First-principles data

| formula | space group | system | functional | remark | electron affinity [eV] |
|---|---|---|---|---|---|
| PbSnS2 | No. 12 | (0 1 0)-oriented surface, 12.3 Å thick layer | r2SCAN meta-GGA | doubtful: the cells may differ in a second way, such as a distortion that only some of them made, so their differences needn't come from the stated change | 3.36 |
| FrRbMnF6 | No. 216 | (1 1 0)-oriented surface, 12.5 Å thick layer | r2SCAN meta-GGA | - | 4.21 |
| RbBaBr3 | No. 59 | (1 0 0)-oriented surface, 4.9 Å thick layer | r2SCAN+rVV10 | - | 1.86 |
| Na4InBr5 | - | (100) film, about 14 Å thick ({310} on the underlying cubic axes), with K for the outermost Na | HISS | - | 1.15 |
| SrPO3F | No. 14 | (0 0 1)-oriented surface, 10.3 Å thick layer | r2SCAN meta-GGA | - | 1.41 |
| Ba4Bi2S | C2/m | (001) surface, 8.4 Å film | WC | - | 1.67 |
| Sr2Zn3O5 | - | film with its surfaces parallel to the (010) planes, thickness t ≈ 8 Å (ordered-cell indices), Hg substitution at the outermost Zn sites | r2SCAN meta-GGA | - | 3.62 |
| CrI3 | R-3 | sheet, 2 layers | DFT-LDA | - | 4.97 |
| CaMnF6 | C2/m | (010) surface, 8.6 Å film | vdW-DF-cx | - | 6.15 |
| KLi2AsBr6 | No. 148 | (10-10)-oriented surface, 7.7 Å thick layer | HSE06 hybrid DFT | - | 4.74 |
| Pb4SSe2Te | No. 12 | (0 0 1)-oriented surface, 14.2 Å thick layer | r2SCAN meta-GGA | - | 4.11 |
| BeCdHgTe3 | No. 8 | (0 1 0)-oriented surface, 4.3 Å thick layer | GGA-PBEsol | - | 3.43 |
| InGaAlP3 | No. 9 | (0 1 0)-oriented surface, 11.9 Å thick layer | HISS | - | 3.81 |
| CaZnO2 | No. 62 | (0 0 1)-oriented surface, 5.3 Å thick layer | DFT-LDA | - | 3.55 |
| ScAgP2Se6 | No. 163 | isolated sheet, 3-layer stack | TASK | doubtful: the cell may not be fully relaxed | 3.61 |
| GdTaO4 | P2/c | (010) surface, 5.5 Å film | HSE06 hybrid DFT | doubtful: the k-points may have missed a band edge, or a crossing of bands | 2.42 |
| Na2PtI6 | No. 148 | isolated sheet, 2-layer stack | DFT-LDA | - | 5.28 |
| In3P2As | No. 186 | (10-10)-oriented surface, 3.6 Å thick layer | GGA-PBEsol | - | 3.60 |
| marrite (AgPbAsS3) | - | (0 0 1)-oriented surface, 7.3 Å thick layer | GGA-PBEsol | - | 3.86 |
| W3Mo2S7Se3 | No. 8 | isolated sheet, 2-layer stack | rVV10 | doubtful | 3.92 |
| BiSF | No. 62 | isolated sheet, 2-layer stack | r2SCAN+D3(BJ) | - | 3.90 |
| InGaP2 | Pmc21 | (010) surface, 13.9 Å film | GGA-PBEsol | - | 4.04 |
| TlSe-type InGaSe2 | No. 140 | (1 0 0)-oriented surface, 4.0 Å thick layer | r2SCAN meta-GGA | - | 5.32 |
| LaHBr2 | No. 194 | isolated sheet, 3-layer stack | HSEsol | - | 2.84 |
| In2PAs | Pmn21 | (100) surface, 8.5 Å film | GGA-PBEsol | - | 4.01 |
| hexagonal diamond Si | - | (10-11)-oriented surface, 4.4 Å thick hydrogen-passivated film | HSE06 hybrid DFT | - | 3.09 |
| MgHg2Zn2Te5 | No. 44 | (1 0 0)-oriented surface, 6.7 Å thick layer | GGA-PBEsol | - | 3.90 |
| CsKCd2P2 | No. 164 | (11-20)-oriented surface, 6.6 Å thick layer | PBEsol+D3(BJ) | - | 3.08 |
| InGaTe2 | I4/mcm | (101) surface, 5.2 Å film | GGA-PBEsol | - | 4.24 |
| Sb2SSe2 | No. 160 | isolated sheet, 3-layer stack | HSE06+D3 | doubtful | 5.72 |
| alpha-cristobalite BeF2 | P41212 | (001) surface, 9.9 Å film | HSE06 hybrid DFT | - | 2.08 |
| LuBiO4 | C2/c | (010) surface, 16.4 Å film | r2SCAN meta-GGA | - | 6.31 |